DFT results

compound & space group & functional & result \\
\hline
caesium dichloroiodide (CsICl2) & R-3m, rhombohedral & r2SCAN+rVV10 & elastic constant (C11) 27.4 GPa; elastic constant (C12) 10.5 GPa; elastic constant (C13) 7.1 GPa; elastic constant (C33) 38.3 GPa; elastic constant (C44) 7.7 GPa; elastic constant (C14) 2.6 GPa \\
HfTi2Te6 & P-31m, trigonal & r2SCAN+rVV10 & elastic constant (C11) 81.1 GPa; elastic constant (C12) 18.7 GPa; elastic constant (C13) 14.8 GPa; elastic constant (C33) 34.6 GPa; elastic constant (C44) 15.1 GPa; elastic constant (C15) 5.2 GPa \\
Sr4AuZn3 & Pmm2, orthorhombic & DFT-r2SCAN & elastic constant (C11) 39.0 GPa; elastic constant (C12) 25.2 GPa; elastic constant (C13) 23.5 GPa; elastic constant (C22) 48.9 GPa; elastic constant (C23) 24.4 GPa; elastic constant (C33) 34.4 GPa \\
Cu5Ge & C2/m, monoclinic & DFT-r2SCAN & elastic constant (C44) 75.5 GPa; elastic constant (C55) 39.1 GPa; elastic constant (C66) 68.0 GPa; elastic constant (C15) 30.3 GPa; elastic constant (C25) 5.5 GPa; elastic constant (C35) -30.4 GPa \\